First-principles data

Task: estimate the transition-state theory on r2SCAN+rVV10 result for the reaction MoO2Cl2 → MoOCl2* + O* at a full inhibitor layer of butylamine (bound by BuNH2 → C4H10N* + ½ H2; 5.9 per nm²), less one molecule per cell, on bare Mo(110) slab (1.54 nm² cell, gas at 10 Pa) (remark: not checked against measurements; from a constrained structure, not a true saddle; other bonds change too; the adsorbed precursor is ionized, so this holds only at about one per cell; the top may be a constrained point on the way into the layer; with estimated vibrations).
Answer: log₁₀ of the net reaction rate per surface site (s⁻¹) at 250 °C, side reactions ignored 4.2, log₁₀ of the net reaction rate per surface site (s⁻¹) at 400 °C, side reactions ignored 4.0 and log₁₀ of the net reaction rate per surface site (s⁻¹) at 550 °C, side reactions ignored 3.6